Computed values

1. Ga2O3 in the amorphous phase, Ga atom (bonded to 5 O; to 6 O without the defect; 2.10 Å from the defect) at an O vacancy (charge +2; the missing O was bonded to 4 Ga; nearest metals Ga at 2.1 Å, Ga at 2.2 Å, Ga at 2.3 Å, Ga at 2.5 Å and Ga at 3.4 Å): LAK on r2SCAN geometries (remark: such values missed their lab check; a learned potential made the glass) quadrupole coupling C_Q of ⁷¹Ga 18.0 MHz
2. amorphous In-Ga-Zn oxide (In:Ga:Zn = 2:3:1), Ga atom (bonded to 4 O; 3.89 Å from the defect) at an O vacancy (charge +2; the missing O was bonded to 1 In, 1 Ga and 1 Zn; nearest metals Zn at 1.7 Å, Ga at 1.9 Å, In at 2.3 Å, Ga at 3.5 Å and Ga at 3.8 Å): r2SCAN meta-GGA (remark: such values missed their lab check; a learned potential made the glass) quadrupole coupling C_Q of ⁷¹Ga 15.5 MHz, field-gradient asymmetry η 0.76
3. amorphous Ga-Zn mixed oxide with a molar Ga-to-Zn ratio of 1:1, Ga atom (bonded to 5 O; to 4 O without the defect; 3.96 Å from the defect) at an O vacancy (charge 0; the missing O was bonded to 2 Ga and 1 Zn; nearest metals Ga at 1.5 Å, Ga at 1.7 Å, Zn at 2.5 Å, Ga at 3.5 Å and Ga at 3.8 Å): HSE06 on r2SCAN geometries (remark: such values missed their lab check; a learned potential made the glass) quadrupole coupling C_Q of ⁷¹Ga 23.3 MHz
4. a-InGaZnO (In:Ga:Zn = 3:2:1), Ga atom (bonded to 4 O at 1.84 to 1.94 Å), defect-free, quenched sample 3: r2SCAN with semicore states (remark: such values missed their lab check; a learned potential made the glass) quadrupole coupling C_Q of ⁷¹Ga 14.5 MHz
5. amorphous In-Ga mixed oxide with a molar In-to-Ga ratio of 1:1, Ga atom (bonded to 5 O at 1.89 to 2.00 Å), defect-free, quenched sample 7: r2SCAN with semicore states (remark: such values missed their lab check; a learned potential made the glass) quadrupole coupling C_Q of ⁷¹Ga -23.2 MHz
6. amorphous Ga-Zn mixed oxide with a molar Ga-to-Zn ratio of 1:5, Ga atom (with a share of the trapped electrons; neighbours O at 1.89, 1.90 and 1.90 Å; nearest metal Zn at 2.42 Å; 1.62 Å from the defect) at an O vacancy (charge 0; the missing O was bonded to 1 Ga and 3 Zn; nearest metals Zn at 1.6 Å, Ga at 1.6 Å, Zn at 2.4 Å, Zn at 2.4 Å and Ga at 3.2 Å): r2SCAN meta-GGA (remark: such values missed their lab check; a learned potential made the glass) quadrupole coupling C_Q of ⁷¹Ga -22.7 MHz, field-gradient asymmetry η 0.64
7. a-InGaZnO (In:Ga:Zn = 3:1:1), Ga atom (bonded to 4 O; 3.51 Å from the defect) at an O vacancy (charge +2; the missing O was bonded to 2 In and 1 Ga; nearest metals Ga at 1.8 Å, In at 2.0 Å, In at 2.5 Å, In at 3.4 Å and Zn at 3.5 Å): LAK on r2SCAN geometries (remark: such values missed their lab check; a learned potential made the glass; includes a lasting rearrangement of the glass) quadrupole coupling C_Q of ⁷¹Ga -16.5 MHz
8. a-InGaZnO (In:Ga:Zn = 1:3:2), Ga atom (bonded to 4 O; 2.88 Å from the defect) at interstitial H (charge +1; as a hydroxyl; nearest metals Ga at 2.4 Å, Zn at 2.6 Å, Ga at 2.7 Å, Ga at 2.9 Å and Zn at 3.0 Å): r2SCAN meta-GGA (remark: such values missed their lab check; a learned potential made the glass) quadrupole coupling C_Q of ⁷¹Ga 16.3 MHz, field-gradient asymmetry η 0.72
9. amorphous In-Ga oxide (In:Ga = 1:2), Ga atom (bonded to 5 O at 1.85 to 2.04 Å), defect-free, quenched sample 7: LAK on r2SCAN geometries (remark: such values missed their lab check; a learned potential made the glass) quadrupole coupling C_Q of ⁷¹Ga -10.8 MHz
10. amorphous In-Ga-Zn oxide (In:Ga:Zn = 1:4:1), Ga atom (bonded to 5 O and 1 H; to 6 O without the defect; 2.11 Å from the defect) at an O vacancy holding one H (charge +1; as H on metal; the missing O was bonded to 1 In and 3 Ga; nearest metals Ga at 1.9 Å, Ga at 2.1 Å, Ga at 2.5 Å, In at 2.5 Å and Ga at 3.2 Å): r2SCAN meta-GGA (remark: such values missed their lab check; a learned potential made the glass) quadrupole coupling C_Q of ⁷¹Ga -14.9 MHz, field-gradient asymmetry η 0.54
11. amorphous Ga-Zn mixed oxide with a molar Ga-to-Zn ratio of 1:2, Ga atom (bonded to 4 O; 2.66 Å from the defect) at interstitial H (charge -1; as a hydroxyl; nearest metals Zn at 2.2 Å, Zn at 2.4 Å, Zn at 2.4 Å, Zn at 2.5 Å and Zn at 2.6 Å): HSE06 on r2SCAN geometries (remark: such values missed their lab check; a learned potential made the glass; metals trap two of the electrons, and in HSE06 such forms are almost never as stable as charge +1; includes a lasting rearrangement of the glass) quadrupole coupling C_Q of ⁷¹Ga 16.0 MHz
12. amorphous Ga-Zn mixed oxide with a molar Ga-to-Zn ratio of 5:1, Ga atom (bonded to 4 O; 3.06 Å from the defect) at interstitial H (charge +1; as a hydroxyl; nearest metals Ga at 2.4 Å, Ga at 2.5 Å, Ga at 2.9 Å, Ga at 3.1 Å and Zn at 3.3 Å): LAK on r2SCAN geometries (remark: such values missed their lab check; a learned potential made the glass) quadrupole coupling C_Q of ⁷¹Ga 9.1 MHz
13. a-InGaZnO (In:Ga:Zn = 1:2:1), Ga atom (bonded to 4 O at 1.80 to 1.92 Å) (the higher in coupling of 2 such), defect-free, quenched sample 5: r2SCAN with semicore states (remark: such values missed their lab check; a learned potential made the glass) quadrupole coupling C_Q of ⁷¹Ga 24.7 MHz
14. amorphous In-Ga oxide (In:Ga = 1:5), Ga atom (bonded to 4 O at 1.80 to 1.88 Å) (the lower in coupling of 2 such), defect-free, quenched sample 4: r2SCAN with semicore states (remark: such values missed their lab check; a learned potential made the glass) quadrupole coupling C_Q of ⁷¹Ga 14.7 MHz
15. amorphous Ga-Zn mixed oxide with a molar Ga-to-Zn ratio of 2:1, Ga atom (with a share of the trapped electrons; neighbours O at 1.89, 1.89 and 1.94 Å; nearest metal Ga at 2.43 Å; 1.22 Å from the defect) at an O vacancy holding one H (charge -1; as H on metal; the missing O was bonded to 3 Ga; nearest metals Ga at 1.2 Å, Ga at 1.8 Å, Ga at 2.8 Å, Ga at 2.9 Å and Zn at 3.5 Å): HSE06 on r2SCAN geometries (remark: such values missed their lab check; a learned potential made the glass; metals trap two of the electrons) quadrupole coupling C_Q of ⁷¹Ga 17.5 MHz, field-gradient asymmetry η 0.72
16. InGaZnO4 in the amorphous phase, Ga atom (bonded to 5 O; to 6 O without the defect; 3.64 Å from the defect) at an O vacancy holding one H (charge -1; as H on metal; the missing O was bonded to 1 Ga and 3 Zn; nearest metals Zn at 1.6 Å, Zn at 1.8 Å, Ga at 1.9 Å, Zn at 2.0 Å and In at 3.4 Å): r2SCAN meta-GGA (remark: such values missed their lab check; a learned potential made the glass; metals trap two of the electrons, and in HSE06 such forms are almost never as stable as charge +1) quadrupole coupling C_Q of ⁷¹Ga 15.1 MHz, field-gradient asymmetry η 0.63
17. a-InGaZnO (In:Ga:Zn = 1:1:4), Ga atom (bonded to 4 O; 3.98 Å from the defect) at an O vacancy (charge +2; the missing O was bonded to 1 In and 3 Zn; nearest metals Zn at 1.8 Å, Zn at 2.0 Å, Zn at 2.2 Å, In at 2.4 Å and Ga at 3.5 Å): LAK on r2SCAN geometries (remark: such values missed their lab check; a learned potential made the glass) quadrupole coupling C_Q of ⁷¹Ga -12.2 MHz
18. a-InGaZnO (In:Ga:Zn = 2:1:2), Ga atom (bonded to 4 O and 1 H; to 4 O without the defect; 1.92 Å from the defect) at interstitial H (charge -1; as H on metal; nearest metals Ga at 1.6 Å, Ga at 1.9 Å, Zn at 3.1 Å, In at 3.1 Å and Ga at 3.4 Å): LAK on r2SCAN geometries (remark: such values missed their lab check; a learned potential made the glass; usually not the lowest form at this charge; includes a lasting rearrangement of the glass) quadrupole coupling C_Q of ⁷¹Ga -21.1 MHz
19. a-InGaZnO (In:Ga:Zn = 5:1:3), Ga atom (bonded to 4 O; 3.34 Å from the defect) at an O vacancy (charge 0; the missing O was bonded to 2 In and 2 Zn; nearest metals Zn at 1.6 Å, Zn at 1.7 Å, In at 2.0 Å, In at 2.3 Å and Ga at 3.3 Å): r2SCAN meta-GGA (remark: such values missed their lab check; a learned potential made the glass; the structure isn't a minimum in HSE06) quadrupole coupling C_Q of ⁷¹Ga -9.0 MHz, field-gradient asymmetry η 0.63
20. a-InGaZnO (In:Ga:Zn = 4:1:1), Ga atom (bonded to 4 O; to 5 O without the defect; 2.64 Å from the defect) at interstitial H (charge +1; as a hydroxyl; nearest metals Ga at 2.3 Å, Ga at 2.6 Å, In at 2.7 Å, Zn at 3.2 Å and In at 3.2 Å): HSE06 on r2SCAN geometries (remark: such values missed their lab check; a learned potential made the glass) quadrupole coupling C_Q of ⁷¹Ga 17.7 MHz
21. a-InGaZnO (In:Ga:Zn = 2:1:3), Ga atom (bonded to 5 O; 2.67 Å from the defect) at interstitial H (charge -1; as a hydroxyl; nearest metals Zn at 2.5 Å, Ga at 2.7 Å, Zn at 2.7 Å, In at 2.9 Å and In at 2.9 Å): LAK on r2SCAN geometries (remark: such values missed their lab check; a learned potential made the glass; it may ionize in a larger cell; metals trap two of the electrons, and in HSE06 such forms are almost never as stable as charge +1; includes a lasting rearrangement of the glass; the sign means little, as η is near 1) quadrupole coupling C_Q of ⁷¹Ga -12.0 MHz
22. amorphous In-Ga mixed oxide with a molar In-to-Ga ratio of 3:1, Ga atom (neighbours O at 1.89, 1.89, 1.92 and 2.00 Å; H at 1.81 Å; nearest metal In at 3.11 Å; 1.81 Å from the defect) at an O vacancy holding one H (charge +1; as H on metal; the missing O was bonded to 3 In and 1 Ga; nearest metals Ga at 2.0 Å, In at 2.1 Å, In at 2.2 Å, In at 2.4 Å and In at 3.6 Å): LAK on r2SCAN geometries (remark: such values missed their lab check; a learned potential made the glass) quadrupole coupling C_Q of ⁷¹Ga 16.9 MHz, field-gradient asymmetry η 0.53